compound, case, functional, remark, result
bare a-HfO₂ surface, "C atom (in C2H5S; bonded to 2 H, C and S) of reacted EtSH (split into C2H5S (on Hf) and H (on O)), coverage 0.84 × 10¹⁴ cm⁻²", PBEsol ΔSCF on r²SCAN+rVV10 geometries, "not checked against measurements; one small patch, and a learned potential made the glass; other products may be lower", "carbon 1s core-level binding energy shift relative to C with 2 H, C and S neighbours in gaseous EtSH -1.71 eV"
amorphous Ta2O5 with 4.7 OH per nm², "C atom (in C8H20N2OTa; bonded to 3 H and C; C-C 1.52 Å) of the adsorbed product of the step O-Ta(NtBu)(NEt2)2* + H2O → O-Ta(NtBu)(NEt2)(OH)* + HNEt2 (earlier: Ta(NtBu)(NEt2)3 binds at O-H and loses NEt2 as HNEt2), coverage 0.79 per nm²", PBEsol ΔSCF on r²SCAN+rVV10 geometries, "not checked against measurements; one small patch, and a learned potential made the glass; the surface is metastable, as it has a lower form; the product may have lower forms", "core-level C 1s binding-energy shift (relative to C bonded to 3 H and C in gaseous Ta(NtBu)(NEt2)3, C-C 1.53 Å) -0.06 eV"